glassy InGaZnO4, O atom (bonded to 3 Zn; to 4 Zn without the defect; 1.76 Å from the defect) at interstitial H (charge -1; as a hydroxyl; nearest metals Zn at 2.4 Å, Zn at 2.4 Å, Zn at 2.4 Å, Zn at 2.9 Å and Zn at 3.0 Å) by r²SCAN (remark: such values missed their lab check; a learned potential made the glass; metals trap two of the electrons, and in HSE06 such forms are almost never as stable as charge +1; includes a lasting rearrangement of the glass) => ¹⁷O quadrupole coupling constant (C_Q) 3.74 MHz, η (EFG) 0.87
bare α-Al2O3(0001), ordered monolayer of the carboxylic acid C13H26O2 (R-COOH → RCOO* + H*, R = dodecyl, H* on a surface anion), 2.56 molecules per nm², 1 per cell by rev-vdW-DF2 (remark: not checked against measurements) => average reaction energy per adsorbate (uncoated surface and gas as reference, negative = favourable) -3.06 eV, monolayer formation energy per unit area from the uncoated surface and the gas (negative if favourable) -7.8 eV/nm²